DFT results

Within r2SCAN+rVV10, Cr2OSBr2 (space group Pmmn) (at 1.5 GPa) is found to have a volume per atom of 19.3 Å³ per atom.